Simulation summary

Crystal, System, Functional, Remark, Frequency of the soft mode polarized along a [1/cm], Frequency of the b-polarised soft phonon [1/cm], Frequency of the soft mode polarized along c [1/cm], Fractional soft-mode contribution to ε_ion along a, Fraction of the b-axis ionic permittivity due to the soft mode, Soft-mode dielectric strength normalised to the sum over all polar phonons (E ∥ c)
In/F co-substituted anatase TiO₂ with 2 In on the Ti sublattice and 2 F on the O sublattice per 8 f.u., "lowest arrangement found, stress-free, space group P-421m, the ideal anatase cell's axes a ≤ b", DFT (LDA), the same calculation in r2SCAN+rVV10 missed its lab check, 157, 157, 174, 0.11, 0.11, 0.32
"TiO₂ (anatase, 16 f.u.) with Ti partially replaced by 1 Al and 1 Ta", "lowest arrangement found, stress-free, space group Pmm2, the ideal anatase cell's axes a ≤ b", r²SCAN+rVV10, this method missed its lab check, 253, 204, 322, 0.65, 0.28, 0.13
anatase TiO2 with 4 Al for Ti and 2 O vacancies in 16 formula units, "lowest arrangement found, stress-free, space group P-1, the ideal anatase cell's axes a ≤ b", r²SCAN+rVV10, this method missed its lab check; a lower form of the anatase cell exists, 317, 326, 458, 0.12, 0.19, 0.22
"rutile TiO₂ with 4 Ti replaced by Ta, plus 1 Ti vacancy, per 12 formula units", "lowest arrangement found, stress-free, space group Pm, the ideal rutile cell's axes a ≤ b", r²SCAN+rVV10, this method missed its lab check; the rutile cell can't hold a distortion that may lower it; functionals disagree on whether it's polar; undoped rutile TiO2 comes out much too soft, 26, 26, 46, 0.66, 0.61, 0.85
NaNbO₃ in its perovskite form, "stress-free, space group Cc, pseudocubic axes a ≤ b ≤ c", r²SCAN+rVV10, "this method missed its lab check; functionals give different space groups; the cell is polar, so this may be a frozen ferroelectric's response", 98, 105, 105, 0.33, 0.21, 0.21
Sr₂TiO₄ in the Ruddlesden-Popper structure, "(001) film at +3% biaxial strain, space group Aea2, the ideal Ruddlesden-Popper cell's axes a ≤ b", DFT-PBEsol, "the same calculation in r2SCAN+rVV10 missed its lab check; functionals give different space groups; the cell is polar, so this may be a frozen ferroelectric's response; r2SCAN+rVV10 missed a lab check of how strain shifts anatase's soft mode", 112, 112, 211, 0.45, 0.45, 0.33
a (001) superlattice of perovskite SrTiO3 and SrZrO3, "1 and 1 cation planes in turn, stress-free, space group Pc, pseudocubic axes a ≤ b", DFT-PBEsol, "the same calculation in r2SCAN+rVV10 missed its lab check; the cell is polar, so this may be a frozen ferroelectric's response; omits the quantum motion that keeps real SrTiO3 non-polar", 229, 229, 83, 0.19, 0.19, 0.11
Sr₅Ti₄O₁₃ in the Ruddlesden-Popper structure, "(001) film at -0.5% biaxial strain, space group Ccce, the ideal Ruddlesden-Popper cell's axes a ≤ b", DFT-PBEsol, the same calculation in r2SCAN+rVV10 missed its lab check; r2SCAN+rVV10 missed a lab check of how strain shifts anatase's soft mode, 51, 51, 173, 0.37, 0.37, 0.27